DFT results

Crystal, Case, Method, Remark, Result
amorphous Ga-Zn-O with Ga:Zn = 2:1, "O atom (bonded to 2 Ga; 3.70 Å from the defect) at an O vacancy (charge +2; the missing O was bonded to 2 Ga and 1 Zn; nearest metals Ga at 1.8 Å, Zn at 2.3 Å, Ga at 2.4 Å, Ga at 3.1 Å and Ga at 3.1 Å)", HSE06 on r2SCAN geometries, such values missed their lab check; a learned potential made the glass, ¹⁷O C_Q -5.70 MHz
amorphous In-Ga-Zn oxide (In:Ga:Zn = 1:2:1), "O atom (bonded to 2 Ga and 1 Zn at 1.86 to 2.02 Å), defect-free, quenched sample 7", LAK on r2SCAN geometries, "such values missed their lab check; a learned potential made the glass; the sign means little, as η is near 1", ¹⁷O C_Q 3.33 MHz
amorphous In-Ga-O with In:Ga = 3:1, "O atom (bonded to 3 In; 3.39 Å from the defect) at interstitial H (charge -1; as H on metal; nearest metals Ga at 1.6 Å, In at 2.3 Å, In at 3.0 Å, Ga at 3.4 Å and In at 3.5 Å)", DFT (r2SCAN), such values missed their lab check; a learned potential made the glass; usually not the lowest form at this charge; includes a lasting rearrangement of the glass, ¹⁷O C_Q 3.71 MHz; electric-field-gradient (EFG) asymmetry η 0.48
amorphous Ga-Zn-O with Ga:Zn = 5:1, "O atom (bonded to 2 Ga and 1 Zn at 1.87 to 1.96 Å), defect-free, quenched sample 8", LAK on r2SCAN geometries, such values missed their lab check; a learned potential made the glass, ¹⁷O C_Q 5.53 MHz
amorphous In-Zn oxide (In:Zn = 1:3), "O atom (bonded to 4 In; 3.11 Å from the defect) at interstitial H (charge +1; as a hydroxyl; nearest metals Zn at 2.3 Å, Zn at 2.5 Å, In at 2.8 Å, In at 2.8 Å and In at 3.0 Å)", HSE06 on r2SCAN geometries, such values missed their lab check; a learned potential made the glass; includes a lasting rearrangement of the glass, ¹⁷O C_Q -2.11 MHz
amorphous phase of In-Ga-Zn-O with 1:4:1 cation stoichiometry, "O atom (bonded to 1 In and 2 Ga at 1.84 to 2.12 Å), defect-free, quenched sample 5", LAK on r2SCAN geometries, such values missed their lab check; a learned potential made the glass, ¹⁷O C_Q 5.32 MHz
amorphous phase of In-Ga-Zn-O with 10:1:1 cation stoichiometry, "O atom (bonded to 4 In; 3.66 Å from the defect) at an O vacancy (charge +2; the missing O was bonded to 4 In; nearest metals In at 2.3 Å, In at 2.5 Å, In at 2.5 Å, In at 3.1 Å and In at 3.6 Å)", LAK on r2SCAN geometries, such values missed their lab check; a learned potential made the glass, ¹⁷O C_Q -1.25 MHz
amorphous In-Ga-O with In:Ga = 1:5, "O atom (neighbours Ga at 1.78 Å (which has 4 O), Ga at 1.86 Å (5 O); 2.41 Å from the defect) at an O vacancy (charge +2; the missing O was bonded to 3 Ga; nearest metals Ga at 1.9 Å, Ga at 2.2 Å, Ga at 2.8 Å, Ga at 3.0 Å and Ga at 3.3 Å)", DFT (r2SCAN), such values missed their lab check; a learned potential made the glass; includes a lasting rearrangement of the glass, ¹⁷O C_Q 4.28 MHz; electric-field-gradient (EFG) asymmetry η 0.62
amorphous In-Ga-O with In:Ga = 2:1, "O atom (bonded to 2 In and 1 Ga; 3.31 Å from the defect) at interstitial H (charge -1; as H on metal; nearest metals In at 1.9 Å, In at 2.0 Å, In at 2.3 Å, Ga at 3.2 Å and In at 3.3 Å)", LAK on r2SCAN geometries, such values missed their lab check; a learned potential made the glass; usually not the lowest form at this charge, ¹⁷O C_Q 4.03 MHz
amorphous Ga-Zn-O with Ga:Zn = 1:1, "O atom (bonded to 3 Ga at 1.88 to 1.90 Å), defect-free, quenched sample 3", LAK on r2SCAN geometries, such values missed their lab check; a learned potential made the glass, ¹⁷O C_Q 4.91 MHz
InGaZnO4 with an amorphous structure, "O atom (bonded to 2 In and 1 Ga; 3.94 Å from the defect) at interstitial H (charge +1; as a hydroxyl; nearest metals Ga at 2.3 Å, In at 2.5 Å, Zn at 2.5 Å, In at 2.8 Å and In at 3.4 Å)", LAK on r2SCAN geometries, such values missed their lab check; a learned potential made the glass; includes a lasting rearrangement of the glass, ¹⁷O C_Q 3.68 MHz
amorphous phase of In-Ga-Zn-O with 2:3:1 cation stoichiometry, "O atom (bonded to 4 In; to 3 In and 1 Ga without the defect; 2.98 Å from the defect) at an O vacancy with one H 6.0 Å away (charge -1; as H on metal; the missing O was bonded to 1 In and 2 Ga; the metals nearest to the vacant site are In at 2.0 Å, Zn at 2.3 Å, Ga at 2.5 Å, Ga at 3.0 Å and In at 3.1 Å)", HSE06 on r2SCAN geometries, "such values missed their lab check; a learned potential made the glass; it may ionize in a larger cell; metals trap two of the electrons, and in HSE06 such forms are almost never as stable as charge +1", ¹⁷O C_Q 3.77 MHz